Q: What does optB86b-vdW give for a bilayer of WSiGeN4 (N-Ge-N-W-N-Si-N from the bottom) on MoSi2N4 in AbBcBbA BaAcAaB stacking (sites labeled bottom to top, uppercase for anions and lowercase for cations, strained to the same lattice parameter) (remark: not checked against measurements)?
A: The valence-band maximum (VBM) vs. vacuum above the slab is -4.827 eV and the CB edge position vs. top vacuum level is -3.351 eV.

Task: estimate the PBE0-D3(BJ)//ωB97X-D3(BJ) result for the gas-phase ion-pair formation e⁻ + Si(NMe2)3(OEt) → Si(NMe2)2(OEt)⁻ + NMe2⁺ (rearranged) + e⁻ (remark: not checked against measurements).
Answer: thermodynamic threshold energy at 0 K 8.92 eV

Task: estimate the r2SCAN on r2SCAN+rVV10 geometries result for Se-doped 2H-MoTe2 (P63/mmc, 6.25% of Te sites substituted, 1.6×10²¹ cm⁻³) (layered bulk, neutral dopants in a periodic supercell, undoped r2SCAN+rVV10 lattice parameters, without SOC) (remark: not checked against measurements).
Answer: energy shift on doping of the lowest component of the split conduction band minimum 0.007 eV, spectral weight of the lowest level of the split conduction band edge 84 %, dopant-induced shift of the second-lowest CBM sublevel 0.114 eV and spectral weight (split conduction band edge, 2nd-lowest level) 14 %

Task: estimate the DD-r2SCAN result for a Sb dopant on a Ga site in ZB gallium arsenide (lowest formation energy configuration for each q).
Answer: diagonal component of the isotropic elastic dipole tensor, P11 = P22 = P33 (charge state +2, EF at VBM, positive for lattice expansion) 7.6 eV

Q: What does r2SCAN on HSE06 geometries give for a Ca dopant on a Si site in 4H-silicon carbide (4H polytype, charge -1, spin 1/2, on the quasi-cubic site of Si, about Cs symmetry, nucleus: C with 4 Si at 1.87 to 1.89 Å, 2.91 Å from the atom with the most spin, mean of 2 alike)?
A: The net unpaired spin inside the atomic Voronoi polyhedron is 0.011 electrons.

Task: estimate the HSE06 on r2SCAN+rVV10 geometries result for the alpha-PbO2-type polymorph of TiO2 with 1 indium and 1 antimony co-substituted for titanium in every 16 formula units (most favorable arrangement found, no external stress) (remark: the same calculation in r2SCAN+rVV10 missed its lab check; the rutile cell can't hold a distortion that may lower it; these methods wrongly put other TiO2 phases below rutile; the α-PbO2-type cell's phonons weren't tested).
Answer: ΔE_tot w.r.t. the rutile-type phase -10.0 meV per formula unit

Task: estimate the r2SCAN with HSE06 band edges result for a Mo dopant on a Zr site in orthorhombic lead zirconate (remark: less sure for a partly filled d or f shell; the host's gap is unsure).
Answer: (2+/+) thermodynamic transition level above the valence band edge 2.23 eV and (2+/+) thermodynamic transition level below the conduction band edge 1.63 eV

Q: What does r2SCAN+rVV10 give for the reaction SiH3CH3(g) + H* → SiH2CH3* + H2(g) (exchange with a surface group; the two bonds swap partners) at a surface Ge atom on H-covered Ge(001)-2×1 (2.56 nm² cell)?
A: The R(Si-Ge) in the transition-state geometry, new bond is 3.02 angstrom, the d(H–H) at the TS (bond formed) is 0.90 angstrom, the R(Si-H) in the transition-state geometry, bond broken is 1.75 angstrom, the R(Ge-H) in the transition-state geometry, bond broken is 2.09 angstrom and the lower limit of the transition-state imaginary frequency is 816 cm⁻¹.